Calculated properties

Formula; Symmetry; Method; Result; experimental value
hafnium indium carbide MAX phase; -; r2SCAN; "theoretical density 11.42 g/cc; formation energy ΔEcp relative to the most competing phases -36 meV atom⁻¹; E_coh 6.50 eV atom⁻¹; total DOS at the Fermi energy 0.23 per eV per atom"; density 11.57 g/cm³ (theoretical density from lattice parameters)
Hf2Sc2N3; C2/m, monoclinic; r2SCAN; "theoretical density 8.77 g/cc; formation energy ΔEcp relative to the most competing phases 61 meV atom⁻¹; total DOS at the Fermi energy 0.28 per eV per atom"; -
ZnRh3Sc2; P-3m1, trigonal; r2SCAN; "theoretical density 8.38 g/cc; formation energy ΔEcp relative to the most competing phases -16 meV atom⁻¹; total DOS at the Fermi energy 0.24 per eV per atom"; -
NbHf3C4; R-3m, rhombohedral; r2SCAN; "theoretical density 11.56 g/cc; formation energy ΔEcp relative to the most competing phases 5 meV atom⁻¹; E_coh 7.98 eV atom⁻¹; total DOS at the Fermi energy 0.23 per eV per atom"; -
Hf2Te3; P63/mmc; r²SCAN+rVV10; "theoretical density 8.50 g/cc; formation energy ΔEcp relative to the most competing phases 83 meV atom⁻¹; E_coh 5.01 eV atom⁻¹; total DOS at the Fermi energy 0.19 per eV per atom"; -
rock salt thorium mononitride; -; r2SCAN; "theoretical density 11.83 g/cc; formation energy ΔEcp relative to the most competing phases -94 meV atom⁻¹; E_coh 7.09 eV atom⁻¹; total DOS at the Fermi energy 0.51 per eV per atom"; density 11.9 g/cm³, cohesive energy 1426 kJ/mol (heats of formation)
Ga3ZnZr4; Imm2, orthorhombic; r2SCAN; "theoretical density 6.92 g/cc; formation energy ΔEcp relative to the most competing phases 28 meV atom⁻¹; E_coh 4.69 eV atom⁻¹; total DOS at the Fermi energy 0.69 per eV per atom"; -
WVCa2O6; P2_1/c, monoclinic; r2SCAN; "theoretical density 5.92 g/cc; formation energy ΔEcp relative to the most competing phases -12 meV atom⁻¹; E_coh 6.29 eV atom⁻¹"; -